r2SCAN on r2SCAN+rVV10 geometries gives an N atom (in C4H13N2Si; bonded to 2 C and Si, and to Hf of the surface) of the adsorbed product of the step O-H* + SiH(NMe2)3 → O-SiH(NMe2)2* + HNMe2 on hydroxylated monoclinic HfO2(-111), with 2.3 terminal OH, 2.3 bridging OH and 2.3 H2O per nm² (coverage 0.76 per nm²) (remark: the product may have lower forms) a Bader charge of N (ground state) of -1.50 e, a Bader charge of N (with the core hole, counting its charge) of -1.32 e and an adsorbate's gain of Bader electrons with the core hole (which overstates the charge transfer) of 0.19.
r2SCAN meta-GGA predicts that the (Mg_{Ga} + Li_{i}) complex in GaN (gallium nitride) (charge 0, atom: N with 1 Li at 1.94 Å, 3 Ga at 1.94 to 1.95 Å and 1 Mg at 2.11 Å, 1.9 Å from the defect) has a Bader charge of N (ground state) of -1.76 e and a change in the Bader charge of N (from the perfect crystal) of -0.15 e.
r2SCAN on r2SCAN+rVV10 geometries predicts that an N atom (in C8H19N2Si; bonded to C and Si, and to Si of the surface; N-C 1.49 Å, N-Si 1.75 Å, N-surface Si 1.71 Å) of reacted SiH2(NHtBu)2 (split into C8H19N2Si (on N and Si), H (on Si) and 2 × H (on N)) on bare (0001) face of beta-Si3N4 (coverage 0.67 per nm²) (remark: the surface is metastable, as it has a lower form; other products may be lower) has a Bader charge of N (ground state) of -1.95 e, a Bader charge of N (with the core hole, counting its charge) of -1.54 e and an adsorbate's gain of Bader electrons with the core hole (which overstates the charge transfer) of 0.25.
r2SCAN meta-GGA predicts that the (C_{N} + C_{N}) complex in BN (boron nitride) [F-43m, cubic] (charge 0) has a Bader charge of N (mean over 2 atoms 3.8 Å from the defect's centre) of -2.15 e.
r2SCAN on r2SCAN+rVV10 geometries predicts that an N atom (in C4H12HfN2; bonded to 2 C and Hf, and to Ti of the surface) of the adsorbed product of the step Hf(NMe2)3* → Hf(NMe2)2* + NMe2* (earlier: Hf(NMe2)4 dissociates at its bond to NMe2) on TiO2(101) (anatase, clean surface) (coverage 0.86 per nm²) (remark: the product may have lower forms) has a Bader charge of N (ground state) of -1.28 e, a Bader charge of N (with the core hole, counting its charge) of -1.21 e and an adsorbate's gain of Bader electrons with the core hole (which overstates the charge transfer) of 0.29.